* TiMoSi in No. 216: LAK density of electronic states g(E) within roughly 0.2 eV on either side of the Fermi level 0.824 states/eV per atom, average vF 2.060 10⁵ m/s
* SnGe in No. 166: LDA (VWN) density of electronic states g(E) within roughly 0.2 eV on either side of the Fermi level 0.201 states/eV per atom, average vF 5.380 10⁵ m/s
* Cu2NI in P-4m2: DFT-PBEsol density of electronic states g(E) within roughly 0.2 eV on either side of the Fermi level 0.704 states/eV per atom, average vF 3.122 10⁵ m/s
* Al₂NI in No. 187, using the Ga₂NI cell parameters: r2SCAN+rVV10 density of electronic states g(E) within roughly 0.2 eV on either side of the Fermi level 0.171 states/eV per atom